Calculated properties

Task: estimate the r2SCAN result for Ti2MoS4 (C2/m, no. 12).
Answer: number of electrons in occupied 3d states per Ti atom 2.9, Ti 3d-band center vs. E_F (occupied states) -2.89 eV, number of electrons in occupied 4d states per Mo atom 5.1, Mo 4d-band center vs. E_F (occupied states) -3.54 eV, number of electrons in occupied 3p states per S atom 4.6 and S 3p-band center vs. E_F (occupied states) -4.71 eV

Q: What does r2SCAN+U give for PbCd2MnO6 (P21/c, no. 14)?
A: The Pb-site V_zz is 7.96 ×10²¹ V/m², the quadrupole asymmetry parameter for lead is 0.50, the Cd-site V_zz is -7.10 ×10²¹ V/m², the quadrupole asymmetry parameter for cadmium is 0.34, the Mn-site V_zz is 1.13 ×10²¹ V/m² and the quadrupole asymmetry parameter for manganese is 0.05.